1. one added water molecule (whole or as two hydroxyls) in amorphous In-Ga oxide (In:Ga = 1:5), at a site beside a void where it rests at charge 0 as two hydroxyls, with O bonded to Ga at 1.96 Å, Ga at 2.25 Å, In at 2.31 Å, and O bonded to Ga at 1.91 Å, Ga at 1.96 Å: HISS (remark: a learned potential made the glass; not checked against measurements, and a related check on crystals missed; one site in one model) E$_{2OH}$ − E$_{molecule}$ -0.33 eV
2. incorporated water (one molecule, as H2O or two hydroxyls) in amorphous In-Ga-Zn-O with [In]:[Ga]:[Zn] = 10:1:1, at a site beside a void where it rests at charge 0 as two hydroxyls, with O bonded to In at 2.26 Å, In at 2.32 Å, In at 2.33 Å, and O bonded to In at 2.15 Å, In at 2.18 Å: DD-PBE0 (remark: a learned potential made the glass; not checked against measurements, and a related check on crystals missed; one site in one model) E$_{2OH}$ − E$_{molecule}$ -0.76 eV
3. absorbed moisture (a single H2O, molecular or as two -OH groups) in low-density amorphous InGaZnO$_{4}$ at 5.53 g/cc, at a site beside a void where it rests at charge 0 as two hydroxyls, with O bonded to In at 2.14 Å, In at 2.21 Å, In at 2.26 Å, and O bonded to In at 2.14 Å, In at 2.20 Å: DD-PBE0 (remark: a learned potential made the glass; not checked against measurements, and a related check on crystals missed; one site in one model; includes a lasting rearrangement of the glass) E$_{2OH}$ − E$_{molecule}$ -0.58 eV
4. one added water molecule (whole or as two hydroxyls) in amorphous In-Zn oxide (In:Zn = 1:5), at a site beside a void where it rests at charge 0 as two hydroxyls, with O bonded to Zn at 1.94 Å, Zn at 1.98 Å, Zn at 2.30 Å, and O bonded to Zn at 1.97 Å, Zn at 2.16 Å, Zn at 2.22 Å: HISS (remark: a learned potential made the glass; not checked against measurements, and a related check on crystals missed; one site in one model) E$_{2OH}$ − E$_{molecule}$ -1.14 eV
5. one added water molecule (whole or as two hydroxyls) in amorphous In-Ga oxide (In:Ga = 3:1), at a site beside a void where it rests at charge 0 as two hydroxyls, with O bonded to Ga at 1.97 Å, In at 2.23 Å, In at 2.63 Å, and O bonded to Ga at 1.91 Å, In at 2.28 Å: HSE06 (relaxed in HSE06) (remark: a learned potential made the glass; not checked against measurements, and a related check on crystals missed; one site in one model) E$_{2OH}$ − E$_{molecule}$ -0.86 eV
6. one added water molecule (whole or as two hydroxyls) in amorphous In-Zn oxide (In:Zn = 2:1), at a site beside a void where it rests at charge 0 as two hydroxyls, with O bonded to Zn at 1.94 Å, In at 2.24 Å, and O bonded to Zn at 2.10 Å, In at 2.21 Å, In at 2.25 Å: r2SCAN (remark: a learned potential made the glass; not checked against measurements, and a related check on crystals missed; one site in one model; includes a lasting rearrangement of the glass) E$_{2OH}$ − E$_{molecule}$ -1.28 eV
7. one added water molecule (whole or as two hydroxyls) in amorphous Ga-Zn oxide (Ga:Zn = 2:1), at a site beside a void where it rests at charge 0 as two hydroxyls, with O bonded to Zn at 2.03 Å, Zn at 2.10 Å, Zn at 2.11 Å, and O bonded to Ga at 1.88 Å, Zn at 2.09 Å: r2SCAN (remark: a learned potential made the glass; not checked against measurements, and a related check on crystals missed; one site in one model) E$_{2OH}$ − E$_{molecule}$ -0.26 eV
8. one added water molecule (whole or as two hydroxyls) in amorphous In-Ga-Zn oxide (In:Ga:Zn = 1:1:2), at a site beside a void where it rests at charge 0 as two hydroxyls, with O bonded to Zn at 1.94 Å, Zn at 2.00 Å, In at 2.35 Å, and O bonded to Zn at 2.05 Å, In at 2.21 Å: r2SCAN (remark: a learned potential made the glass; not checked against measurements, and a related check on crystals missed; one site in one model; includes a lasting rearrangement of the glass) E$_{2OH}$ − E$_{molecule}$ -0.89 eV